Calculated properties

| Compound | Symmetry | System | Functional | Remark | Result |
|---|---|---|---|---|---|
| ZnMg3Se4 | Pmn21 | temperature: 300 | r²SCAN+rVV10 | - | largest principal value of the r2SCAN BTE lattice thermal conductivity tensor at 300 K 11.87 W/(m·K); Tr(κL)/3 of the isotopically pure material at 300 K (BTE, r2SCAN functional) 12.36 W/(m·K); Γ_4ph/Γ_total of heat-carrying phonons at 300 K (r2SCAN, BTE) 15.7 %; r2SCAN BTE mean free path Λ50 at 50% thermal conductivity accumulation at 300 K 112.1 nm; r2SCAN phonon thermal conductivity in the a direction at 300 K from Boltzmann transport theory 11.64 W/(m·K); r2SCAN lattice thermal conductivity κL in the b direction at 300 K from the phonon Boltzmann equation 11.66 W/(m·K) |
| Na2Se2 | P63/mmc | - | Boltzmann equation in r²SCAN | - | relative coherence contribution to the lattice thermal conductivity at 300 K (BTE, r2SCAN) 10.03 %; κL,max/κL,min at 300 K (r2SCAN, BTE) 1.43; lowest directional κL at 300 K (r2SCAN) 0.96 W/(m·K); average phonon broadening relative to mode frequency at 300 K from the BTE with the r2SCAN functional 7.55 %; orientation-averaged phonon thermal conductivity at 300 K from r²SCAN Boltzmann transport calculations 1.24 W/(m·K) |
| PtZnF6 | R-3 | - | r2SCAN | - | ΔHf -1.96 eV/atom |
| CuPt-ordered AlGaAs2 | - | - | r²SCAN+rVV10 | - | ΔHf -0.52 eV/atom |
| CaLi2GeO4 | I-42m | - | r2SCAN | - | r2SCAN phonon thermal conductivity in the a direction at 300 K from Boltzmann transport theory 8.84 W/(m·K); r2SCAN lattice thermal conductivity κL in the b direction at 300 K from the phonon Boltzmann equation 8.84 W/(m·K); κph ∥ c (300 K, BTE, r2SCAN) 5.70 W/(m·K); r2SCAN BTE mean free path Λ50 at 50% thermal conductivity accumulation at 300 K 22.1 nm; Tr(κL)/3 of the isotopically pure material at 300 K (BTE, r2SCAN functional) 7.95 W/(m·K); Γ_4ph/Γ_total of heat-carrying phonons at 300 K (r2SCAN, BTE) 12.1 % |
| MoTiN2 | P63/mmc | - | HSE06 | - | net magnetization 0.12 μ_B/atom |
| Mo2SeS3 | P3m1 | - | vdW-DF-cx | - | net magnetization 0.00 μ_B/atom |
| Sc2PbS4(001) surface | Pnma | - | r2SCAN | - | surface energy 0.53 J m⁻² |
| HfTa3C4 | Pm-3m | - | r2SCAN | - | G 228 GPa; E-modulus 551 GPa |
| CoCu2SiO5 | C2/m | - | r²SCAN+U | - | Λ50 (r2SCAN+U phonon BTE, 300 K) 47.4 nm; Γ_4ph/Γ_total of heat-carrying phonons at 300 K (r2SCAN+U, BTE) 17.3 % |
| MnNiSb2O6 | C2/c | temperature: 300, mass of: Sb, mass: 209.0 | Boltzmann equation in r²SCAN+U, with Sb's mass set to 209 | without scattering by spins | r2SCAN+U Boltzmann-transport lattice thermal conductivity κ_lat at 300 K, averaged over x, y and z, with the mass of one element artificially changed 4.38 W/(m·K); lattice thermal conductivity along the most conductive direction at 300 K from the Boltzmann transport equation (r2SCAN+U, atomic mass of one element changed) 5.37 W/(m·K); lattice thermal conductivity along the least conductive direction at 300 K (BTE, r2SCAN+U, atomic mass of one element modified) 3.83 W/(m·K); ratio of highest to lowest directional lattice thermal conductivity at 300 K from the Boltzmann transport equation with r2SCAN+U and a modified atomic mass for one element 1.40; average isotopically pure lattice thermal conductivity at 300 K (BTE, r2SCAN+U, atomic mass of one element modified) 4.40 W/(m·K); κ_lat(300 K) along the a axis from the BTE with r2SCAN+U force constants and mass substitution on one element 4.22 W/(m·K) |
| SbO5As | P212121 | - | HSEsol | - | calculated direct band gap 4.17 eV; calculated density 4.68 g/cc; formation energy with respect to competing phases -74 meV/atom |
| InZn2LiTe4 | I-42m | - | r²SCAN's bands fitted to HSE06's (with spin-orbit coupling) | - | Eg of the adopted band structure in HSE06 with spin-orbit interaction 2.13 eV |
| La3SbO7(201) surface | Cmcm | - | r2SCAN | - | surface energy 1.30 J m⁻² |
| Ti6OF | P-31c | - | r²SCAN, with independent particles | - | extinction coefficient k of the film at 248 nm 2.46; film refractive index at 248 nm 1.21 |
| SnTl2P2S6 | P-3m1 | - | HSE06 | - | electron Fermi-surface complexity factor calculated with the HSE06 hybrid functional 1; me* (HSE06, lightest direction) 0.27 m_e; largest principal electron effective mass (HSE06) 0.38 m_e; smallest HSE06-calculated vertical energy difference between the electron band and the next band near the CB edge 1.46 eV; assured HSE06 conduction-band complexity factor 1; assured HSE06 electron DOS effective mass 0.29 m_e |
| Mn3NbHf2 | P63/mmc | - | r2SCAN | - | maximum on-site magnetic moment 2.96 μ_B; volume magnetization μ0M 0.00 T; absolute DOS spin polarization at EF 0.00 %; energy by which FM order is favored over the best competing order -30 meV per magnetic atom |
| LiGeSbTe3 | Cm | NM calculation | r2SCAN | - | mean atomic volume 28.7 A^3/atom |
| TaZrSi | Pnma | - | phonons alone in r²SCAN, at 300 K | - | electron mean free path λ at 300 K (r2SCAN) 6.4 nm |
| Bi2Tl3K3(010) surface | Cmcm | - | r2SCAN | - | E_vac − EF 2.47 eV |
| Ru2TaSc | Fm-3m | - | PBEsol | - | mean atomic volume 15.5 A^3/atom |
| Sc2BiO2 | I4/mmm | - | r2SCAN | - | lowest principal plasma energy 0.39 eV; ωp,mid/ωp,max (principal values) 1; planar-surface αs 50 %; visible light transmittance of a film 10 nm thick 55 %; plasmonic figure of merit −ε′/ε″ at 633 nm 0.00; R(633 nm) 25 % |
| YbNi2 | Fd-3m | - | r2SCAN | - | maximum on-site magnetic moment 0.27 μ_B; volume magnetization μ0M 0.17 T; absolute DOS spin polarization at EF 70 %; energy by which FM order is favored over the best competing order 5 meV per magnetic atom |
| In2Se2S | I41md | - | r2SCAN | - | K0 19 GPa |
| RhSbAs | P21/c | - | r²SCAN+rVV10 | - | ΔHf -0.57 eV/atom |
| Ti3Ca2O8 | C2/m | - | HSEsol | - | ΔHf -3.36 eV/atom |
| InY3S6 | R3 | - | phonons at Γ and the response to a field (r²SCAN) | - | DC dielectric constant specified in the AMSET settings 16.6; effective POP energy 38 meV |
| VTiCsF6 | Imma | - | r²SCAN+U | - | mean atomic volume 16.5 A^3/atom |
| CoFeHo(121) surface | Imma | - | r2SCAN | - | E_vac − EF 3.33 eV |
| In3Se2 | R-3m | - | r²SCAN+rVV10 | - | imaginary part of the interband dielectric function averaged over 800–2500 nm 17.1; volume-normalized absorption cross-section of a small spherical particle in water, averaged over λ = 700–1350 nm 7.3 μm² per μm³; volume-normalized absorption cross-section of a small spherical particle in water, averaged over λ = 400–700 nm 10.8 μm² per μm³ |
| Pt2Ni3B2 | C2/c | - | r²SCAN, for the best-conducting or the mean polarisation | above a zero of ε1 at 2.40 eV that is too damped to count | lowest plasmon energy for the most conductive or the average polarisation 19.07 eV |
| CoLa4 | I41/amd | - | r2SCAN | - | r2SCAN resistivity of a square wire of width 8 nm at 300 K, including any spin-orbit correction 188.7 μΩ-cm; electron momentum relaxation time at 300 K (Drude model) 3.83 fs; phonon contribution to the resistivity at 77 K from Ziman's formula with the r2SCAN functional and any spin-orbit coupling (SOC) correction 44.21 μΩ-cm; r2SCAN plasma frequency 2.56 eV; temperature coefficient of the phonon-limited resistivity at 300 K (r2SCAN, with any spin-orbit correction) 0.339 % per K; ρ_max/ρ_min over directions (r2SCAN, SOC-corrected where applicable) 1.78 |